Calculated properties

compound & symmetry & system & method & remark & result \\
\hline
L12 PtNi3 & Pm-3m & - & LDA & - & mean density of states in a window of roughly ±0.2 eV centred on E$_{F}$ 1.702 states/eV per atom; degree of spin polarisation around E$_{F}$ -50.39 %; largest local magnetic moment (spin contribution) 0.584 μ_B \\
monoclinic ordered NiSi$_{0.25}$Ge$_{0.75}$ & Pm & +2.4% biaxial strain in the (010) plane, other dimensions held & GGA-PBE & - & mean density of states in a window of roughly ±0.2 eV centred on E$_{F}$ 0.353 states/eV per atom; average in-plane stress (tensile positive) 6.419 GPa \\
orthorhombic CoNiGeSi & Pmn2$_{1}$ & - & GGA-PBE & - & mean density of states in a window of roughly ±0.2 eV centred on E$_{F}$ 0.393 states/eV per atom \\
MoReS2Se2 & P-6m2 & -1.5% uniaxial strain along [11-20] & rev-vdW-DF2 & - & mean density of states in a window of roughly ±0.2 eV centred on E$_{F}$ 0.355 states/eV per atom \\
orthorhombic ordered NiGe$_{0.5}$Si$_{0.5}$ & Pmn2$_{1}$ & +3% biaxial strain in the (001) plane, other dimensions held & GGA-PBEsol & - & mean density of states in a window of roughly ±0.2 eV centred on E$_{F}$ 0.282 states/eV per atom; average in-plane stress (tensile positive) 10.20 GPa \\
L12 PtAu$_{3}$ & - & - & r²SCAN & doubtful: the k-mesh, or the interpolation on it, may be too coarse & mean density of states in a window of roughly ±0.2 eV centred on E$_{F}$ 0.445 states/eV per atom; avg. Fermi velocity v$_{F}$ 7.182 10⁵ m/s \\
MoGeSi & I4mm & +1.5% biaxial strain in the (001) plane, other dimensions held & GGA-PBEsol & doubtful & mean density of states in a window of roughly ±0.2 eV centred on E$_{F}$ 0.121 states/eV per atom \\
trigonal Cs$_{2}$TiWI$_{6}$ & P$\bar{3}$m1 & - & GGA-PBE & - & mean density of states in a window of roughly ±0.2 eV centred on E$_{F}$ 0.457 states/eV per atom \\
hexagonal WSnSe$_{4}$ & P$\bar{6}$m2 & on the lattice of WSnS4 & LDA & - & mean density of states in a window of roughly ±0.2 eV centred on E$_{F}$ 0.397 states/eV per atom \\
rhombohedral ordered In$_{0.5}$Al$_{0.5}$As$_{0.5}$Sb$_{0.5}$ & R3m & +4.5% shear strain between [0001] and [11-20] & revPBE & doubtful & mean density of states in a window of roughly ±0.2 eV centred on E$_{F}$ 0.027 states/eV per atom \\
tetragonal Fe$_{3}$Pt$_{2}$Co$_{3}$ & P$\bar{4}$m2 & +1% biaxial strain in the (001) plane & revPBE & - & mean density of states in a window of roughly ±0.2 eV centred on E$_{F}$ 0.974 states/eV per atom; degree of spin polarisation around E$_{F}$ -63.33 %; largest local magnetic moment (spin contribution) 2.807 μ_B \\
hexagonal Pd$_{6}$GeSi$_{2}$ & P$\bar{6}$2m & +1% biaxial strain in the (0001) plane & GGA-PBE & - & mean density of states in a window of roughly ±0.2 eV centred on E$_{F}$ 0.210 states/eV per atom \\